First-principles data

DFT (PBE) predicts that hcp Co (ε_biax = -4.5% in the (0001) plane) has a DOS within ~0.2 eV of EF of 0.933 states/eV per atom, a mean carrier speed at the Fermi energy of 3.467 10⁵ m/s, a spin polarization ratio near the Fermi energy of -66.92 %, a highest spin magnetic moment among all atomic sites of 1.580 Bohr magnetons, a strain energy per atom of 77.25 meV per atom and an average in-plane stress (tensile positive) of -27.74 GPa. In the lab, unstrained Co (P63/mmc) shows an ordered moment of 1.72 μB (for Co, 0 K, neutron diffraction). DFT (PBEsol) gives W2In2BC [#38] (in the unit cell of W2Al2BC) a DOS within ~0.2 eV of EF of 0.353 states/eV per atom. vdW-DF gives CrMnP2S6 [C2] (+1.5% biaxial strain in the (001) plane) (remark: doubtful) a DOS within ~0.2 eV of EF of 0.456 states/eV per atom and a spin polarization ratio near the Fermi energy of 47.94 %. r2SCAN meta-GGA predicts that delta′-NbN (uniaxial [0001] strain of +1%) has a DOS within ~0.2 eV of EF of 0.180 states/eV per atom, a mean carrier speed at the Fermi energy of 4.170 10⁵ m/s, a strain energy per atom of 1.811 meV per atom and a uniaxial stress (tension positive) of 5.681 GPa. DFT (PBEsol) gives Hf2NbCN2 [Imm2] a DOS within ~0.2 eV of EF of 0.302 states/eV per atom. r2SCAN meta-GGA predicts that Ga2PSb [#123] has a DOS within ~0.2 eV of EF of 0.503 states/eV per atom. DFT (PBE) gives Nb3Sn [#221] (sheared by +2.4% between the [001] and [110] axes) a DOS within ~0.2 eV of EF of 1.036 states/eV per atom, a strain energy per atom of 2.375 meV per atom and a stress in shear of 1.680 GPa. WC gives C15 NbCr2 (ε_biax = +2% in the (001) plane) a DOS within ~0.2 eV of EF of 1.092 states/eV per atom. LDA+SOC gives B2 RuAl [#221] (uniaxial [001] strain of -2.4%) a DOS within ~0.2 eV of EF of 0.779 states/eV per atom and a mean carrier speed at the Fermi energy of 5.527 10⁵ m/s. rSCAN gives MoGeSi [I4mm] (+4.5% uniaxial strain along [110]) (remark: doubtful) a DOS within ~0.2 eV of EF of 0.092 states/eV per atom. DFT (PBE) gives Ni4GeSi [#12] a DOS within ~0.2 eV of EF of 0.387 states/eV per atom. DFT (PBEsol) gives YNi2B2Ge [#139] a DOS within ~0.2 eV of EF of 0.342 states/eV per atom, a direction-averaged Drude plasma frequency of 4.801 eV, a ħω_p,ab of 4.741 eV, a Drude plasma frequency for light polarized along c of 4.918 eV, a ρ0λ averaged over transport directions of 12.90 10⁻¹⁶ Ω m² and a basal-plane resistivity scaling figure of merit (ρ0λ) of 13.41 10⁻¹⁶ Ω m². DFT (PBEsol) predicts that Hf3AuZn2 [#164] has a DOS within ~0.2 eV of EF of 0.951 states/eV per atom. PBE+D3(BJ) gives WPBr [#187] a DOS within ~0.2 eV of EF of 0.826 states/eV per atom. RPBE gives Li2NbOsSe6 [#146] a DOS within ~0.2 eV of EF of 0.669 states/eV per atom. DFT-LDA predicts that Mg5Pb [#155] has a DOS within ~0.2 eV of EF of 0.432 states/eV per atom. DFT (PBE) gives LiBe2SiGe [#129] (ε_biax = -0.5% in the (001) plane) (remark: doubtful) a DOS within ~0.2 eV of EF of 0.212 states/eV per atom. SCAN predicts that Hf3Si2 [#127] has a DOS within ~0.2 eV of EF of 0.655 states/eV per atom. DFT (PBE) gives GeSi3C3Sn [#25] (uniaxial [100] strain of +1.5%) a DOS within ~0.2 eV of EF of 0.150 states/eV per atom and a uniaxial stress (tension positive) of 3.631 GPa. PW91 predicts that Ni2AlFe [#123] (in the unit cell of Ni2MnFe) has a DOS within ~0.2 eV of EF of 0.745 states/eV per atom, a mean carrier speed at the Fermi energy of 3.340 10⁵ m/s, a spin polarization ratio near the Fermi energy of -43.64 % and a highest spin magnetic moment among all atomic sites of 2.763 Bohr magnetons. r2SCAN+rVV10 gives Ru3Ir [#44] (ε_biax = +1.6% in the (100) plane) a DOS within ~0.2 eV of EF of 0.795 states/eV per atom and a mean carrier speed at the Fermi energy of 6.044 10⁵ m/s. DFT (PBE) predicts that Ir2Cu [I4/mcm] (+2% biaxial strain in the (001) plane) has a DOS within ~0.2 eV of EF of 1.220 states/eV per atom. DFT (PBEsol) gives CaAgCoAs2 [#119] ((110) plane strained biaxially by -2.25%, remaining dimensions unchanged) (remark: not the ground state) a DOS within ~0.2 eV of EF of 0.674 states/eV per atom, a spin polarization ratio near the Fermi energy of -43.82 %, a highest spin magnetic moment among all atomic sites of 0.626 Bohr magnetons, a strain energy per atom of 10.83 meV per atom and an average in-plane stress (tensile positive) of -4.527 GPa. revPBE+D3(BJ) predicts that CsBiO3 [#221] (uniaxial [001] strain of -1.6%) (remark: doubtful) has a DOS within ~0.2 eV of EF of 0.560 states/eV per atom.